Simulation summary

According to transition-state theory on HSE06-D3(BJ)//r²SCAN+rVV10, the reaction [C11H19O2]* + Mo(CO)6 → [C11H19O2]Mo(CO)5* + CO at a full inhibitor layer of 2,2,6,6-tetramethyl-3,5-heptanedione (enol) (bound by Hthd + OH* → C11H19O2* + H2O; 1.4 per nm²) on amorphous SiO2 with 4.1 OH per nm² (1.45 nm² cell, gas at 10 Pa) (remark: not checked against measurements; an unconfirmed saddle; one patch of a glass that a learned potential made; the reference layer relaxed to a lower form; the slab has a lower form; with estimated vibrations) has a log10 of the net turnover frequency in s⁻¹ at 150 °C, neglecting competing reactions of -19.3, a log10 of the net turnover frequency in s⁻¹ at 250 °C, neglecting competing reactions of -15.7 and a log10 of the net turnover frequency in s⁻¹ at 350 °C, neglecting competing reactions of -13.2.